Computed values

Sc3Fe2Ge7 (Cmmm) / r²SCAN / atomic volume: 17.0 Å3/atom
GaPdNiBa (R3m) / r²SCAN / atomic volume: 22.4 Å3/atom
Zn₃KF₉ (P6/mmm) / r²SCAN / atomic volume: 13.7 Å3/atom
Os₂TmK₃O₉ (P-3m1) / r²SCAN / atomic volume: 12.8 Å3/atom
InLiSe₂ (Pna2₁) / r²SCAN+rVV10 / atomic volume: 25.9 Å3/atom
Zn₅Cu₇ (Cm) / r²SCAN / atomic volume: 12.3 Å3/atom
VRb₂SeS₂ (C2/m) / r²SCAN+rVV10 / atomic volume: 30.5 Å3/atom
Pt₂FeMn (Cmmm) / r²SCAN / atomic volume: 14.3 Å3/atom
AlNi₁₂As₃ (P4/mmm) / r²SCAN / atomic volume: 11.1 Å3/atom
TiMgAg₂Se₄ (I-4) / r²SCAN+rVV10 / atomic volume: 25.6 Å3/atom
MoPdSr₂O₆ (C2/m) / r²SCAN / atomic volume: 13.6 Å3/atom
In₂RhNiLa₆ (P-1) / r²SCAN / atomic volume: 32.3 Å3/atom
Rh₂Fe₃ (C2/m) / r²SCAN / atomic volume: 13.0 Å3/atom
UBrF₂ (Cmcm) / r²SCAN+U / atomic volume: 19.9 Å3/atom
Ga₇Pd₃ (Im-3m) / r²SCAN / atomic volume: 16.9 Å3/atom
CdBi₂O₂Se₂ (P4₂/nmc) / r²SCAN / atomic volume: 20.9 Å3/atom